First-principles data

an O vacancy with added H and F near the a-HfO2/a-SiO2 interface (depth in a-HfO2 = 0.3 Å, relative to interface 1) was studied in hybrid DFT (HSE06) (remark: one site in one model; this method missed its lab check), where its isotropic 177Hf hyperfine parameter at the most spin-polarized atom in charge state -1 equals 69.0 MHz.

nitrogen substituting for oxygen together with added fluorine near the amorphous SiO2/amorphous InGaZnO4 interface (depth in a-InGaZnO4 = 1.3 Å, relative to interface 1) was studied in hybrid DFT (HSE06) (remark: one site in one model; its depth differs with its charge), where its net spin moment, q = +3 equals 1 μB and its largest atomic Hirshfeld spin population, on N, charge state +3 equals 0.54 μB.

Within r²SCAN+rVV10, the band of the symmetric B-H stretch of BH2 bonded to two Ge (one mode per cell) at the reacting site after the step B2H6(g) → BH3* + BH3(g) (at the two atoms of one dimer (bare Ge and bare Ge)) on (001) face of germanium (2×1 structure, rest of the surface covered with H) (simulation cell of 2.6 nm²) (remark: not checked against measurements; the product may have lower forms) is found to have an infrared band strength per cell for out-of-plane polarisation of 25 km/mol.

a Si dangling bond (backed by one Ge, one O and one Si) near the interface of HfO2/SiO2 on Si0.5Ge0.5(001) strained to Si (0.7 Å into the Si0.5Ge0.5 from interface 1, the upper (001) face of Si0.5Ge0.5 against SiO2, total charge 0, reaction: Si• + NH3 → Si-NH2 + H) was studied in LC-ωPBE (remark: one path at one site in one model; the molecule starts bonded to another atom; the released atom ends up bonded, not free; more than one step, with one saddle converged; not checked against measurements), where its forward barrier height equals 3.05 eV.

Cleavage fracture on a (100) plane decorated with O_N substitutional defects in TiN (Fm-3m) (areal density of O 2.79 per nm² (1 every 4 planar primitive cells), neutral cell, cut across a 2.12 Å interlayer gap, mixed Ti/N termination on each face) was studied in PBEsol on rescaled r²SCAN geometries (remark: not checked against measurements), where its relaxed ΔW_sep per O atom (bulk-to-surface E_seg, negative if embrittling) equals -0.36 eV, its relative change in relaxed W_sep vs. the pure crystal equals -5.5 % and its relaxed cleavage energy (sum over both faces) equals 2.81 J m-2.

Within rev-vdW-DF2, an adlayer of AlF on Ir(100) (1.19 nm² cell) (remark: not checked against measurements; lies above a mixture of thinner and denser layers in rev-vdW-DF2) is found to have a mean adsorption energy per adsorbate at 5.0 per nm² (negative values mean binding) of -4.17 eV.

N2H4* → NH2NH* + H* on Ru(0001) precovered with 1.3 dmpd nm⁻² (1.59 nm² cell, dmpd: 2,4-dimethylpentadienyl) was studied in optB88-vdW//rev-vdW-DF2 (remark: the same calculation in rev-vdW-DF2 missed its lab check on clean surfaces' barriers; the clean surface's cell may differ in width), where its ΔΔE_TS (covered − clean, each vs. gas phase) equals 0.26 eV.

A surface O atom (bonded to 2 Al, and to Ga of the adsorbate; accepting an H bond from O; level with the adsorbate-free surface's top heavy atom) beside the adsorbed product of the step O-H* + GaEt3 → O-GaEt2* + C2H6 on hydroxylated α-Al2O3 (0001) facet with bridge-bonded OH at a surface concentration of 15.3/nm² (adsorption density 0.73 nm⁻²) was studied in PBEsol ΔSCF on r²SCAN+rVV10 geometries (remark: its lab check passed, but had no case like this; the product may have lower forms), where its O 1s CLS relative to the substrate component equals -0.30 eV.